{"compound": "TiSi2", "space_group": "Cmcm", "system": "Cr migration by the vacancy mechanism, on Ti's site, paired with a vacancy of Ti, axes a < c < b", "method": "optB86b-vdW on r²SCAN geometries", "remark": "not checked against measurements", "binding energy of the solute–vacancy pair (positive values mean binding) [eV]": 0.13}
{"compound": "Ta2AlC", "space_group": "P63/mmc", "system": "rhodium diffusion via vacancies, substituting for Al, as a complex with a vacant Al site", "method": "PBEsol on r²SCAN geometries", "remark": "not checked against measurements; the host rearranges differently round the pair and the lone vacancy", "binding energy of the solute–vacancy pair (positive values mean binding) [eV]": -0.10}
{"compound": "Ti2AlC", "space_group": "P63/mmc", "system": "lithium diffusion via vacancies, substituting for Al, as a complex with a vacant Al site", "method": "RPBE on r²SCAN geometries", "remark": "not checked against measurements; a structure wasn't relaxed in its final electronic state", "binding energy of the solute–vacancy pair (positive values mean binding) [eV]": -0.01}
{"compound": "NbN", "space_group": "P-6m2", "system": "silver diffusion via vacancies, substituting for N, as a complex with a vacant N site", "method": "r²SCAN", "remark": "not checked against measurements; the host rearranges differently round the pair and the lone vacancy", "binding energy of the solute–vacancy pair (positive values mean binding) [eV]": 0.76}
{"compound": "Ni2Al3", "space_group": "P-3m1", "system": "manganese diffusion via vacancies, substituting for Ni, as a complex with a vacant Ni site", "method": "PBEsol on r²SCAN geometries", "remark": "not checked against measurements", "binding energy of the solute–vacancy pair (positive values mean binding) [eV]": 0.13}
{"compound": "TaN", "space_group": "P-6m2", "system": "antimony diffusion via vacancies, substituting for N, as a complex with a vacant N site", "method": "PBEsol on r²SCAN geometries", "remark": "not checked against measurements; a structure wasn't relaxed in its final electronic state", "binding energy of the solute–vacancy pair (positive values mean binding) [eV]": 0.46}
{"compound": "Ni3Si", "space_group": "Pm-3m", "system": "palladium diffusion via vacancies, substituting for Ni, as a complex with a vacant Ni site", "method": "PBEsol on r²SCAN geometries", "remark": "not checked against measurements", "binding energy of the solute–vacancy pair (positive values mean binding) [eV]": 0.20}
{"compound": "Ti5Si3", "space_group": "P63/mcm", "system": "iron diffusion via vacancies, substituting for Ti, as a complex with a vacant Ti site", "method": "RPBE on r²SCAN geometries", "remark": "not checked against measurements", "binding energy of the solute–vacancy pair (positive values mean binding) [eV]": 0.01}
{"compound": "Ti2AlN", "space_group": "P63/mmc", "system": "Os migration by the vacancy mechanism, on Al's site, paired with a vacancy of Al", "method": "PBEsol on r²SCAN geometries", "remark": "not checked against measurements", "binding energy of the solute–vacancy pair (positive values mean binding) [eV]": 0.04}
{"compound": "HfC", "space_group": "Fm-3m", "system": "Al migration by the vacancy mechanism, on Hf's site, paired with a vacancy of Hf", "method": "r²SCAN", "remark": "not checked against measurements", "binding energy of the solute–vacancy pair (positive values mean binding) [eV]": 1.29}
{"compound": "RuSi", "space_group": "Pm-3m", "system": "gold diffusion via vacancies, substituting for Ru, as a complex with a vacant Ru site", "method": "r²SCAN", "remark": "not checked against measurements; may not be converged with the cell's size", "binding energy of the solute–vacancy pair (positive values mean binding) [eV]": 0.61}
{"compound": "V2AlC", "space_group": "P63/mmc", "system": "tin diffusion via vacancies, substituting for Al, as a complex with a vacant Al site", "method": "PBEsol on r²SCAN geometries", "remark": "not checked against measurements", "binding energy of the solute–vacancy pair (positive values mean binding) [eV]": 0.34}
{"compound": "TiAlN2", "space_group": "I41/amd", "system": "Rh migration by the vacancy mechanism, an ordered alloy, on N's site, paired with a vacancy of N", "method": "r²SCAN", "remark": "not checked against measurements", "binding energy of the solute–vacancy pair (positive values mean binding) [eV]": 1.15}
{"compound": "Ti2N", "space_group": "P42/mnm", "system": "scandium diffusion via vacancies, substituting for Ti, as a complex with a vacant Ti site", "method": "PBEsol on r²SCAN geometries", "remark": "not checked against measurements", "binding energy of the solute–vacancy pair (positive values mean binding) [eV]": 0.08}
{"compound": "IrSi", "space_group": "Pnma", "system": "Pt migration by the vacancy mechanism, on Ir's site, paired with a vacancy of Ir, axes b < a < c", "method": "optB86b-vdW on r²SCAN geometries", "remark": "not checked against measurements", "binding energy of the solute–vacancy pair (positive values mean binding) [eV]": 0.02}
{"compound": "Ru2Al3", "space_group": "I4/mmm", "system": "K migration by the vacancy mechanism, on Al's site, paired with a vacancy of Al", "method": "PBEsol on r²SCAN geometries", "remark": "not checked against measurements", "binding energy of the solute–vacancy pair (positive values mean binding) [eV]": 1.01}